[HSE06 (partly with r2SCAN force constants) + T-matrix and Boltzmann transport] 3C-carborundum (F-43m, cubic), potassium substituting for silicon (K_Si), charge +1, 2 unpaired electrons, no free-carrier scattering, 1e20 defects/cm³ (remark: the same calculation in r2SCAN missed its lab check on dopants that give free carriers; leaves out scattering by the defect's spin or reorientation; may not be converged in the phonon mesh): phonon thermal conductivity at 300 K with the defect's mass mismatch but unchanged force constants = 461 W/(m·K)
[HSE06 (partly with r2SCAN force constants) + T-matrix and Boltzmann transport] wurtzite GaN (P63mc), Mo on Ga's site, charge +3, no free-carrier scattering, 1e20 defects/cm³, averaged over directions (remark: the same calculation in r2SCAN missed its lab check on dopants that give free carriers; from a small supercell, whose images affect the defect strongly): phonon thermal conductivity at 300 K with the defect's mass mismatch but unchanged force constants = 202 W/(m·K)
[PBEsol (partly with r2SCAN force constants) + T-matrix and Boltzmann transport] ZnInGaO4 (IGZO) (R3m, rhombohedral), platinum substituting for zinc (Pt_Zn), ordered model, charge +2, 2 unpaired electrons, no free-carrier scattering, 1e20 defects/cm³, averaged over directions (remark: the same calculation in r2SCAN missed its lab check on dopants that give free carriers; the defect's scattering is probably a little low; leaves out scattering by the defect's spin or reorientation; the real, disordered material conducts heat much less well): κ_lat at 300 K with boundary scattering (L = 20 nm) = 4.43 W/(m·K), κ_lat at 300 K with boundary scattering (L = 100 nm) = 6.77 W/(m·K), κ_lat at 300 K with boundary scattering (L = 1000 nm) = 9.91 W/(m·K)
[HSE06 (partly with r2SCAN force constants) + T-matrix and Boltzmann transport] diamond (carbon), boron at an interstitial site (B_i), charge -1, no free-carrier scattering, 1e20 defects/cm³ (remark: the same calculation in r2SCAN missed its lab check on dopants that give free carriers; from a small supercell, whose images affect the defect strongly): lattice thermal conductivity κ_L at 300 K with the defect modeled as a massless force-constant perturbation = 905 W/(m·K)
[r2SCAN + T-matrix and Boltzmann transport] alpha-gallium sesquioxide, phosphorus substituting for oxygen (P_O), charge -1, no free-carrier scattering, 1e20 defects/cm³, averaged over directions (remark: this method missed its lab check on dopants that give free carriers; the defect's scattering is probably a little low): κ_lat at 300 K with boundary scattering (L = 20 nm) = 5.06 W/(m·K), κ_lat at 300 K with boundary scattering (L = 100 nm) = 7.29 W/(m·K), κ_lat at 300 K with boundary scattering (L = 1000 nm) = 10.5 W/(m·K)
[PBEsol (partly with r2SCAN force constants) + T-matrix and Boltzmann transport] sapphire (aluminum(III) oxide), tungsten substituting for aluminum (W_Al), charge +3, no free-carrier scattering, 1e20 defects/cm³, averaged over directions (remark: the same calculation in r2SCAN missed its lab check on dopants that give free carriers): phonon thermal conductivity at 300 K with the defect's mass mismatch but unchanged force constants = 26.0 W/(m·K)
[HSE06 (partly with r2SCAN force constants) + T-matrix and Boltzmann transport] zinc-blende gallium monoarsenide (F-43m, cubic), beryllium substituting for gallium (Be_Ga), charge -1, no free-carrier scattering, 1e20 defects/cm³ (remark: the same calculation in r2SCAN missed its lab check on dopants that give free carriers): phonon thermal conductivity at 300 K with the defect's mass mismatch but unchanged force constants = 37.7 W/(m·K)
[HSE06 (partly with r2SCAN force constants) + T-matrix and Boltzmann transport] rutile SnO2 (P42/mnm), Au on Sn's site, charge +1, no free-carrier scattering, 1e20 defects/cm³ (remark: the same calculation in r2SCAN missed its lab check on dopants that give free carriers; the defect's scattering is probably a little low): κ_lat perpendicular to c at 300 K = 34.9 W/(m·K), c-axis lattice thermal conductivity κ_L at 300 K = 52.4 W/(m·K)